Calculated properties

According to HISS, a Si DB backed by three Si atoms near the Si(001)/HfO$_2$ interface (0.6 Å into the Si from interface 1, the upper (001) face of Si against HfO2, total charge -1, reaction: Si-H + H in a bond of the channel → bare Si + H2) (remark: one path at one site in one model; the same calculation in HSE06 missed its lab check) has an energy of the initial state relative to the neutral dangling bond alone, H2 in the gas and an electron at the conduction edge of Si of 0.06 eV and an energy of the transition state relative to the neutral dangling bond alone, H2 in the gas and an electron at the conduction edge of Si of 1.12 eV.